| formula | system | theory | remark | binding energy before reaction (negative if bound) [eV] | reaction energy ΔE, separated reactants → separated products [eV] | ΔE_rxn from the separated reactants to the adsorbed products, prior to desorption [eV] | desorption energy of the gaseous product [eV] |
|---|---|---|---|---|---|---|---|
| Cl-terminated Si(110) | reaction PH3(g) + Cl* → PH2* + HCl(g) (exchange with a surface group; the two bonds swap partners) at a surface Si atom, 1.25 nm² cell | rev-vdW-DF2//r2SCAN+rVV10 | not checked against measurements; includes the strain of a crowded layer | -0.17 | 0.45 | 0.26 | 0.20 |